Calculated properties

We ran r2SCAN on kotulskite (PdTe) (P63/mmc) (-2.4% uniaxial strain along [0001]) and found that its electronic DOS in a window of about ±0.2 eV centered on the Fermi energy is 0.483 states/eV per atom, its Fermi-surface average of vF is 6.112 10⁵ m/s, its direction-averaged Drude plasma frequency is 6.000 eV, its free-carrier plasma energy in the ab plane is 5.464 eV, its ωp ∥ c is 6.949 eV and its orientation-averaged ρλ product is 9.376 10⁻¹⁶ Ω m².
We ran rev-vdW-DF2 on OsTi (Pm-3m) (at the lattice parameters of HfOs) and found that its electronic DOS in a window of about ±0.2 eV centered on the Fermi energy is 0.224 states/eV per atom, its polycrystalline shear modulus in the Voigt-Reuss-Hill approximation is 86.76 GPa, its aggregate Young's modulus Y (VRH) is 210.3 GPa, its C11 is 272.2 GPa, its C12 is 46.37 GPa and its C44 is 72.66 GPa.
When Heusler ScNi2Sn (Fm-3m) is calculated with PBEsol, the electronic DOS in a window of about ±0.2 eV centered on the Fermi energy is 0.632 states/eV per atom, the Fermi-surface average of vF is 3.754 10⁵ m/s, the polycrystalline shear modulus in the Voigt-Reuss-Hill approximation is 57.64 GPa, the aggregate Young's modulus Y (VRH) is 152.5 GPa, the C11 is 190.2 GPa and the C12 is 120.5 GPa.
We ran PBEsol on Pb2Si (Fm-3m) and found that its electronic DOS in a window of about ±0.2 eV centered on the Fermi energy is 0.419 states/eV per atom and its Fermi-surface average of vF is 7.940 10⁵ m/s.
When TiHf2N3 (P-3m1) is calculated with r2SCAN, the electronic DOS in a window of about ±0.2 eV centered on the Fermi energy is 0.329 states/eV per atom.
We ran WC on OsO2 (P42/mnm) (remark: doubtful) and found that its electronic DOS in a window of about ±0.2 eV centered on the Fermi energy is 0.462 states/eV per atom.
We ran PBE on MoTaCS (P3m1) and found that its electronic DOS in a window of about ±0.2 eV centered on the Fermi energy is 0.434 states/eV per atom and its Fermi-surface average of vF is 5.201 10⁵ m/s.
When Nb3Sb (Pm-3n) (P = 9 GPa) is calculated with r2SCAN (remark: doubtful), the electronic DOS in a window of about ±0.2 eV centered on the Fermi energy is 0.414 states/eV per atom.
When Ge2SiC (P-4m2) (+3% (001) biaxial strain, out-of-plane dimension fixed) is calculated with PBEsol, the electronic DOS in a window of about ±0.2 eV centered on the Fermi energy is 0.069 states/eV per atom, the strain energy is 21.57 meV/atom and the average in-plane stress (tensile positive) is 6.661 GPa.
We ran PBEsol on TiTaNbC3 (I4mm) and found that its electronic DOS in a window of about ±0.2 eV centered on the Fermi energy is 0.326 states/eV per atom, its polycrystalline shear modulus in the Voigt-Reuss-Hill approximation is 219.7 GPa, its aggregate Young's modulus Y (VRH) is 533.7 GPa, its C11 is 599.0 GPa, its C12 is 219.2 GPa and its C13 is 120.1 GPa.
When hcp Re (P63/mmc) (-1.2% biaxial strain in the (0001) plane) is calculated with PBE, the electronic DOS in a window of about ±0.2 eV centered on the Fermi energy is 0.769 states/eV per atom, the strain energy is 10.25 meV/atom and the average in-plane stress (tensile positive) is -9.811 GPa.
We ran r2SCAN+D3(BJ) on Sn (elemental tin) (P63/mmc) and found that its electronic DOS in a window of about ±0.2 eV centered on the Fermi energy is 0.025 states/eV per atom.